Substitutional Er on the Zn site (Er_{Zn}) in ordered Mg0.25Zn0.75Se in P-43m (ordered alloy, chemical potentials referenced to the elemental phases) was studied in HSE06 hybrid DFT (remark: the guest's 4f shell is frozen; not checked against measurements), where its E_form (EF at midgap) equals -1.89 eV, its most stable charge state with the Fermi level at midgap equals 1 e and its charge-state +1 formation energy (EF at the VB maximum) equals -3.21 eV. a near-interface As vacancy at Al2O3 on cation-terminated In0.5Ga0.5As(001) (7.9 Å into the In0.5Ga0.5As from interface 1, the upper cation-terminated (001) face of In0.5Ga0.5As against Al2O3, at a site bonded to 2 Ga + 2 In, Fermi level at the VBM of In0.5Ga0.5As, against grey As) was studied in HSE06 hybrid DFT (remark: one site in one model; not converged with the cell's size; not checked against measurements), where its E_f (q = -1) equals 3.63 eV. Within r2SCAN meta-GGA, an In atom (bonded to 6 O; 3.87 Å from the defect) at an O vacancy with one H 2.1 Å away (charge -1; as H on metal; the missing O was bonded to 2 In and 1 Ga; the metals nearest to the vacant site are Ga at 1.5 Å, In at 1.7 Å, In at 2.3 Å, Ga at 3.8 Å and In at 3.9 Å) in amorphous phase of In-Ga-Zn-O with 2:1:1 cation stoichiometry (remark: not checked against measurements; a learned potential made the glass; metals trap two of the electrons, and in HSE06 such forms are almost never as stable as charge +1; without the cell's charged background, about 0.2 eV higher per unit of positive charge; with the core hole its sign may differ) is found to have an initial-state In 1s binding energy relative to the average for indium in the defect-free film of 0.09 eV and an initial-state In 1s core-level shift (CLS) from the same atom's binding energy in the pristine structure of -0.10 eV. Within transition-state theory on r2SCAN+rVV10, the reaction Ge-Ge + H2O → Ge-OH + H-Ge of one molecule with one Ge-Ge bond in non-crystalline GeSe (for one 2.56 Å bond taken as typical, between an attacked Ge with 1 Se and 2 Ge nearest neighbours and a leaving Ge with 1 Se and 3 Ge at 98°, 128° and 132° to the bond) (remark: not checked against measurements; a learned potential made the glass; other bonds change too; may be several orders of magnitude too high; the attacked bond doesn't fully break; includes a lasting rearrangement of the glass; no tunnelling or back reaction) is found to have a log10(r/s⁻¹) for the per-bond rate r at 25 °C and an equilibrium gas pressure of 1 bar of -20.6. Within PBEsol on HSE06 geometries, the Hf-Si pair (Hf_{Si}–Si_{N}) in beta-Si3N4 (S = 1/2 center of charge -2 and roughly C1 symmetry, on the N site coordinated by 3 Si at 1.74 Å on average) is found to have a N↑ − N↓ summed over all Hf atoms of 0.17 electrons, a N↑ − N↓ summed over all N atoms of 0.29 electrons and a N↑ − N↓ summed over all Si atoms of 0.54 electrons. Within LC-ωPBE-D3(BJ)/SMD//B3LYP-D4 with no outer waters, the aqueous equilibrium [Co(C2H8N2)(H2O)4]³⁺ + C2H8N2 ⇌ [Co(C2H8N2)2(H2O)2]³⁺ + 2 H2O (ligand, in any protonation state: ethylenediamine) (remark: the same calculation in ωB97M-V/SMD missed its lab check; the method's mean absolute error on like measurements is 10.4 log units) is found to have a log stability constant (log₁₀ K) at 25 °C of 28.0. Within r2SCAN with semicore states, a Ga atom (bonded to 4 O at 1.83 to 1.93 Å) in amorphous Ga-Zn oxide (Ga:Zn = 5:1) (defect-free, quenched sample 8) (remark: such values missed their lab check; a learned potential made the glass; the sign means little, as η is near 1) is found to have a ⁷¹Ga NMR quadrupolar coupling parameter C_Q of 20.2 MHz. Within ωB97M-V/SMD//B3LYP-D4, the cleavage of the Si–O bond by H3PO4 in water for the Si(OSiH3)(OH)2-OSiH3 cluster model of SiO2 (1 extra explicit H2O, etchant concentration 1 mol/L, stepwise via adduct) (remark: this method missed its lab check) is found to have a Gibbs free energy of the reactant complex relative to the separated reactants at 25 °C of 17.4 kJ/mol, a Gibbs energy of activation Δ‡G for TS1 measured from the isolated reactants (formation of the Si-O bond, 25 °C) of 47.8 kJ/mol, a relative free energy ΔG of the adduct IM1 at 25 °C (separated reactants taken as zero) of 42.2 kJ/mol, a free energy of the hydrogen-transfer transition state TS2 with respect to the isolated reactants at 25 °C of 82.0 kJ/mol, a relative Gibbs energy of the adduct INT2 (25 °C, separated reactants as zero) of 59.3 kJ/mol and a ΔG(TS3, Si–O cleavage) vs. separated reactants at 25 °C of 59.7 kJ/mol. Within r2SCAN meta-GGA, a substitutional Pd dopant (Pd_{C}) in C in Fd-3m (net spin moment: 2 μB for charge 0, 3 μB for charge -1) (remark: the spin is unsure; such values missed their lab check) is found to have a reorganisation energy λ for q = 0, starting at the q = -1 equilibrium geometry of 0.19 eV, a S (q = 0, from the q = -1 geometry) of 4.8, an effective harmonic phonon energy of the q = 0 potential energy curve in the 0/-1 configuration coordinate diagram of 41 meV, a reorganisation energy λ for q = -1, starting at the q = 0 equilibrium geometry of 0.18 eV, a S (q = -1, from the q = 0 geometry) of 4.7 and an effective harmonic phonon energy of the q = -1 potential energy curve in the 0/-1 configuration coordinate diagram of 38 meV. Within LAK ΔSCF on r2SCAN geometries, an O atom (neighbours Ga at 1.78 Å (which has 3 O), Ga at 1.88 Å (5 O), Ga at 2.01 Å (5 O); 2.45 Å from the defect) at an O vacancy holding one H (charge +1; as H on metal; the missing O was bonded to 2 Ga; nearest metals Ga at 1.8 Å, Ga at 2.0 Å, Ga at 2.7 Å, In at 3.3 Å and In at 3.6 Å) in amorphous In-Ga-O with In:Ga = 1:2 (remark: not checked against measurements; a learned potential made the glass; without the cell's charged background, about 0.2 eV higher per unit of positive charge) is found to have an O 1s core-level shift (CLS) from the mean O binding energy in the pristine film of 0.19 eV. An O atom (neighbours Ga at 1.81 Å (which has 4 O), Ga at 1.91 Å (6 O), Ga at 1.95 Å (5 O)) in amorphous Ga2O3 (a-Ga2O3) (melt-quench model no. 5, without defects) was studied in r2SCAN meta-GGA (remark: not checked against measurements; a learned potential made the glass), where its initial-state O 1s binding energy relative to the average for oxygen in the defect-free film equals -0.12 eV. The F-Nb pair (F_{O}–Nb_{Zr}) in monoclinic ZrO2 in P21/c (charge +1, spin 1/2, on the O site with 3 Zr at a mean 2.09 Å, about C1 symmetry, nucleus: O with 1 Nb at 1.99 Å and 2 Zr at 2.11 to 2.18 Å, 1.99 Å from the atom with the most spin) was studied in DD-PBE0 on HSE06 geometries, where its isotropic hyperfine parameter a for ¹⁷O equals 3.01 MHz, its ¹⁷O anisotropic hfi parameter (A∥ − a)/2 equals -2.31 MHz, its ¹⁷O nuclear quadrupole coupling e²Qq/h equals -1.53 MHz and its Voronoi atomic spin population ρ equals 0.019 electrons. An O atom (bonded to 1 Ga and 3 Zn; 3.44 Å from the defect) at interstitial H (charge -1; as a hydroxyl; nearest metals Ga at 2.4 Å, Zn at 2.5 Å, Zn at 3.1 Å, Ga at 3.1 Å and Zn at 3.2 Å) in amorphous Ga-Zn-O with Ga:Zn = 2:1 was studied in LAK on r2SCAN geometries (remark: such values missed their lab check; a learned potential made the glass; it may ionize in a larger cell; metals trap two of the electrons), where its nuclear quadrupole coupling constant C_Q of ¹⁷O equals -2.25 MHz. Within PBE0-D3(BJ)/SMD//B3LYP-D4, the cleavage of the Si(OH)2-Si backbond by NH2O⁻ in water on an edge of the H-capped Si10 cage model of Si(100) (3 added explicit waters, c(etchant) = 1 mol/L, along the associative path) (remark: this method missed its lab check; in ωB97M-V/SMD it lies below a neighboring minimum, so is no barrier from that side) is found to have a ΔG_TS2 (Si-Si breaking, T = 25 °C, relative to the free reactants) of -7.6 kJ/mol. Within r2SCAN meta-GGA, an O atom (bonded to 2 In and 2 Zn; 3.14 Å from the defect) at an O vacancy holding one H (charge +1; as H on metal; the missing O was bonded to 4 In; nearest metals In at 1.9 Å, In at 2.1 Å, In at 2.4 Å, In at 2.6 Å and In at 3.3 Å) in amorphous In-Zn-O with In:Zn = 2:1 (remark: not checked against measurements; a learned potential made the glass; without the cell's charged background, about 0.2 eV higher per unit of positive charge; with the core hole its sign may differ) is found to have an initial-state O 1s binding energy relative to the average for oxygen in the defect-free film of -0.32 eV and an initial-state O 1s core-level shift (CLS) from the same atom's binding energy in the pristine structure of 0.05 eV. Within optB88-vdW//rev-vdW-DF2, atomic I adsorbed on Si-terminated C54-TiSi2(111) precovered with 3.7 N(CH3)2 per nm² (1.36 nm² surface supercell) (remark: the same calculation in rev-vdW-DF2 missed its lab check on clean surfaces) is found to have an adsorption energy E_ads (negative = bound) of -2.34 eV and a change in adsorption energy relative to the clean surface (positive = weaker binding) of 0.10 eV. Within r2SCAN + T-matrix and Boltzmann transport, interstitial N in wurtzite BeO in P63mc (charge -1, no free-carrier scattering, averaged over directions) (remark: this method missed its lab check on dopants that give free carriers; the defect's scattering is probably a little low) is found to have a critical defect density nc for a 10% loss of lattice thermal conductivity (LTC) at 300 K of 6.5e+18 cm⁻³ and a critical defect density nc for a 50% loss of lattice thermal conductivity (LTC) at 300 K of 7.4e+19 cm⁻³. Within HSE06 hybrid DFT, substitutional Co on the Ge site (Co_{Ge}) in tetragonal GeO2 (charge 0, spin 1/2, about D2h symmetry, nucleus: Ge with 6 O at 1.87 to 1.92 Å, 3.42 Å from the atom with the most spin, mean of 4 alike) is found to have an e²qQ/h of ⁷³Ge of 18.1 MHz, an asymmetry of the EFG tensor of 0.78 and a Voronoi atomic spin population ρ of 0.000 electrons. A surface O atom (bonded to H and 2 La, and to Ta of the adsorbate; donating an H bond to O; 0.1 Å above the adsorbate-free surface's top heavy atom) beside the adsorbed product of the step O-H* + Ta(NMe2)5 → O-Ta(NMe2)4* + HNMe2 on (0001) face of hexagonal-phase La2O3 after hydroxylation, with OH at an areal density of 10.0 nm⁻² (adsorbate coverage of 0.83 per nm²) was studied in r2SCAN+rVV10 (remark: one of several forms of this termination; the surface is metastable, as it has a lower form; the product may have lower forms), where its d_O-H equals 0.96 Å, its d_min(O–La) equals 2.58 Å, its maximum O–La bond length equals 2.64 Å, its O–Ta bond length to the adsorbate equals 2.20 Å and its H-to-acceptor separation in the H bond donated to oxygen equals 2.30 Å. Within r2SCAN ΔSCF on r2SCAN+rVV10 geometries, a Si atom (bonded to 3 H, and to O of the surface) of intact adsorbed SiH3Cl on bare α-Al2O3 (0001) substrate (adsorbate coverage of 0.73 per nm²) (remark: not checked against measurements; partly dissociated, with a bond stretched by over 18%; at best metastable, as a reacted form is lower; a bond of the surface opens) is found to have a ΔEB(Si 2p3/2) relative to gaseous SiH3Cl (reference Si bound to 3 H and Cl) of -0.53 eV, a silicon 2p3/2 initial-state core-level shift relative to Si bonded to 3 H and Cl in gaseous SiH3Cl of 0.71 eV and a Si 2p3/2 core-level shift, final-state (screening) term, referenced to Si bound to 3 H and Cl in gaseous SiH3Cl of -1.24 eV. Within rev-vdW-DF2, the band of the bend of SiH bonded to Ge and two Si (2 modes per cell) beside the reacting site before the step SiH3CH3(g) → SiH2CH3* + H* (at two bonded surface atoms (bare Ge and bare Ge)) on otherwise H-passivated (110) surface of Si (1.3 nm² supercell) is found to have an ω_harm (intensity-weighted mean) of 595 cm⁻¹. Within r2SCAN ΔSCF on r2SCAN+rVV10 geometries, a surface Hf atom (bonded to 6 O, and to O of the adsorbate; 1.6 Å below the adsorbate-free surface's top heavy atom) beside the adsorbed product of the step O-AlMeCl* + H2O → O-AlCl(OH)* + CH4 (earlier: AlMe2Cl monomer binds at O-H and loses Me as CH4) on hydroxylated (-111) surface of monoclinic HfO2 with 2.3 terminal and 2.3 bridging OH groups per nm² (adsorbate coverage of 0.76 per nm²) (remark: its lab check passed, but had no case like this; the product may have lower forms; less sure for a transition metal in a compound) is found to have a Hf 4f7/2 BE shift from the substrate signal of 0.23 eV, a Hf 4f7/2 BE shift from the substrate line (initial-state part only) of 0.10 eV and a relaxation contribution to the Hf 4f7/2 chemical shift with respect to the substrate peak of 0.13 eV. the reaction Mo(PhEt)2* → Mo(PhEt)* + PhEt* on Mo(111) (PhEt: ethylbenzene) was studied in RPBE//rev-vdW-DF2, where its transition-state energy referenced to the vapour-phase reactant equals 0.36 eV. a free-standing (-111) film of 6 cation layers cut from monoclinic (P21/c) ZrO2 (bare, doped with 1 Hf for Zr per 44 Å² cell, dopants in the second cation layer) was studied in r2SCAN+rVV10 (remark: not checked against measurements), where its ECN_av(Hf) equals 6.8, its average Hf–ligand distance in the first coordination shell equals 2.129 Å, its average Bader charge of Hf equals 2.66 e and its average change in host bond vectors far from the dopant sites equals 0.01 Å.